formula & symmetry & case & theory & remark & result \\
\hline
TiWPt$_{2}$Al$_{4}$ & No. 25 & $\mathrm{Pb_{Al}}$ defect (site 2 of 4), sublattice concentration 1/16 & r2SCAN+SOC & - & density of states within about 0.4 eV of the Fermi level 0.509 states/eV per atom \\
A15 Ta$_{3}$Sn & - & Sn-site vanadium, sublattice concentration 1/8 & HSE06 & - & density of states within about 0.4 eV of the Fermi level 0.723 states/eV per atom \\
Ag$_{2}$TcBr$_{6}$ & - & 2D slab & HSE06 & doubtful: the cells may differ in a second way, such as a distortion that only some of them made, so their differences needn't come from the stated change & density of states within about 0.4 eV of the Fermi level 0.547 states/eV per atom \\
TiPd$_{2}$ & No. 139 & Pd-site vanadium, sublattice concentration 1/18 & PBEsol & - & density of states within about 0.4 eV of the Fermi level 0.704 states/eV per atom; spin polarisation near the Fermi level 7.60 %; net spin moment of the cell 2.588 μB; largest spin moment on one atom 1.883 μB \\
Al4Hf2NbC6 & R-3m & Pb substituting for Al (4-fold site), 1 in 16 & r2SCAN+SOC & - & density of states within about 0.4 eV of the Fermi level 0.135 states/eV per atom \\
ordered Zr$_{0.125}$Ti$_{0.875}$N & No. 65 & neutral $\mathrm{V_{Ti}}$ defect (site 2 of 4), 32-atom supercell & AM05 & - & density of states within about 0.4 eV of the Fermi level 0.376 states/eV per atom \\
YAu$_{8}$Al$_{2}$ & No. 12 & - & SG4 & - & density of states within about 0.4 eV of the Fermi level 0.296 states/eV per atom \\
Ta$_{2}$NbWCo$_{8}$ & No. 156 & neutral $\mathrm{V_{Co}}$ defect (site 4 of 4), 36-atom supercell & r2SCAN+rVV10 & - & density of states within about 0.4 eV of the Fermi level 1.096 states/eV per atom; spin polarisation near the Fermi level -21.24 %; net spin moment of the cell 41.81 μB; largest spin moment on one atom 1.834 μB \\
ZrPd2Si2 & I4/mmm & As substituting for Si, 1 in 10 & optPBE-vdW & - & density of states within about 0.4 eV of the Fermi level 0.501 states/eV per atom \\
La$_{4}$NP$_{2}$Bi & No. 63 & - & SG4 & - & density of states within about 0.4 eV of the Fermi level 0.250 states/eV per atom \\
V$_{9}$Te$_{2}$Se$_{6}$ & No. 1 & - & BEEF-vdW & - & density of states within about 0.4 eV of the Fermi level 0.687 states/eV per atom \\
Ca$_{3}$Pd$_{2}$ & No. 127 & - & r2SCAN+SOC & - & density of states within about 0.4 eV of the Fermi level 0.423 states/eV per atom \\
CoNi$_{5}$Cu$_{4}$ & No. 123 & $\mathrm{Zn_{Cu}}$ defect (site 2 of 2), 25% Zn doping & LDA & - & density of states within about 0.4 eV of the Fermi level 1.075 states/eV per atom; spin polarisation near the Fermi level -21.21 %; net spin moment of the cell 2.614 μB; largest spin moment on one atom 1.588 μB \\
La2CrIr3P4 & P-4m2 & neutral La vacancy, 30-atom cell & HSE06 & not the ground state & density of states within about 0.4 eV of the Fermi level 0.306 states/eV per atom; spin polarisation near the Fermi level -0.88 %; largest spin moment on one atom 3.304 μB \\
Au$_{3}$Ag$_{7}$Al & No. 143 & neutral $\mathrm{Al_{Au}}$ defect, 33-atom supercell & r2SCAN & - & density of states within about 0.4 eV of the Fermi level 0.284 states/eV per atom \\
PdNi$_{6}$ & No. 139 & - & N12 & - & density of states within about 0.4 eV of the Fermi level 1.552 states/eV per atom; spin polarisation near the Fermi level -58.91 %; largest spin moment on one atom 0.609 μB \\